Formula & Space group & System & Method & Remark & Result & experiment \\
\hline
(010)-oriented Ca1 Sb2 surface & P21/m & 6.4 Å thick film & DFT (PBE) & - & density of states within about 0.2 eV of the Fermi level 0.868 states/eV per atom & - \\
TiVC2 & P4/mmm & (110) surface, 16.8 Å film & DFT (r2SCAN) & - & work function 4.1 eV & - \\
(11-20)-oriented ordered Mg0.5Zn0.5Se surface & P3m1 & 10.4 Å thick film & r2SCAN+D4 & - & calculated band gap 2.9 eV & - \\
Fe2 Mn3 Ni4 Pt3 & Pm & - & PET-OMat-S (machine-learned potential) & not the ground state & volume 12 Å³ per atom & - \\
Al3GaP2As2 & R3m & - & PET-OMat-S (machine-learned potential) & doubtful: the cell and its end members may not have kept one structure & energy of mixing from Al2PAs and Ga2PAs in the R3m structure 4.452 meV/atom & - \\
Co1 Cu2 & Fm-3m & - & MEAM (force field) & - & shear modulus (Hill average) 49.21 GPa; Young's modulus (Hill average) 127.5 GPa; elastic constant C11 162.2 GPa; elastic constant C12 75.10 GPa; elastic constant C44 53.41 GPa; Poisson's ratio (Hill average) 0.296 & - \\
NaZnSb & - & (100) film, about 11 Å thick & DFT (PBEsol) & - & density of states within about 0.2 eV of the Fermi level 0.080 states/eV per atom & - \\
ordered W0.5Mo0.5N & Pmm2 & - & DFT (PBEsol) & - & formation energy -0.4 eV per atom & - \\
Ge1 N4 Si2 & I-42d & neutral N vacancy, pure-element reservoirs, 28-atom supercell & PET-OMat-S (machine-learned potential) & - & formation energy 3.7 eV & - \\
ordered Mg0.75Zn0.25O & Pm-3m & substitutional N on the O site (next to 4 Mg and 2 Zn), 3.12% N doping & DFT (LDA) & doubtful: the moment doesn't fit the electron count, so bands are partly filled on this k-mesh & net spin moment of the cell 0.629 μB; largest spin moment on one atom 0.264 μB & - \\
Cr2 N5 Ti2 Zr1 & R3m & substitutional C on the N site (next to 3 Ti and 3 Zr), 20% C doping & DFT (r2SCAN) & - & density of states within about 0.4 eV of the Fermi level 0.225 states/eV per atom; spin polarisation near the Fermi level -21.74 %; net spin moment of the cell 5.051 μB; largest spin moment on one atom 2.309 μB & - \\
(11-20)-oriented ordered In0.5Ga0.5P surface & P3m1 & 6.0 Å thick film & HSE06@PBE & - & calculated smallest direct gap 2.091 eV & bulk In0.5Ga0.5P (alloy, F-43m): band gap 1.85 eV (direct) \\
C4 Ge1 Si3 Sn2 & Cm & neutral Kr interstitial defect, pure-element reservoirs, 30-atom supercell & r2SCAN+rVV10+SOC & doubtful: it includes the strain energy of another functional's geometry & formation energy 6.5 eV & - \\
InCu3O2 & P2 & (100) surface, 13.6 Å film & DFT (LDA) & doubtful: it includes the strain energy of another functional's geometry & surface energy 0.6 J/m² & - \\
Ga1 H3 & Fd-3m & - & revPBE+D3(BJ) & - & volume 13 Å³ per atom & - \\
chalcopyrite ZnGeAs2 & - & substitutional Al on the Zn site, sublattice concentration 1/8 & optB88-vdW & doubtful: it includes the strain energy of another functional's geometry & substitution energy -0.1 eV & - \\
(10-10)-oriented Au1 Cu1 Sb2 surface & P-3m1 & 3.7 Å thick film & DFT (r2SCAN) & - & work function 4.1 eV & - \\
C1 N5 Ti6 & C2/m & - & DFT (r2SCAN) & - & density of states within about 0.4 eV of the Fermi level 0.361 states/eV per atom & - \\
Al3 Ga1 S2 Se1 Te1 & - & two-dimensional crystal & HSE06@PBE & doubtful & electron affinity 3.5 eV & - \\
Bi3 Sb1 Te6 & Pm & two-dimensional crystal, 2-layer slab & PBE+D3(BJ) & - & cleavage energy 0.5 J/m² & - \\
Br1 Cs2 Na2 P1 & P4mm & substitutional Pb on the Na site, 25% Pb doping & DFT (r2SCAN) & - & net spin moment of the cell 1 μB; largest spin moment on one atom 0.115 μB & - \\
(100)-oriented Au1 Pb4 Rh1 surface & I422 & 7.1 Å thick film & DFT (LDA) & - & density of states within about 0.2 eV of the Fermi level 0.522 states/eV per atom & - \\
Cd3 Hg1 Te5 Zn1 & Cm & - & PET-MAD-S 1.6 (machine-learned potential) & - & volume 34 Å³ per atom & - \\
Mo1 Se2 Te2 W1 & P-6m2 & neutral Se on the W site, 24-atom simulation cell & DFT (LDA) & doubtful & net spin moment of the cell 0.225 μB; largest spin moment on one atom 0.080 μB & - \\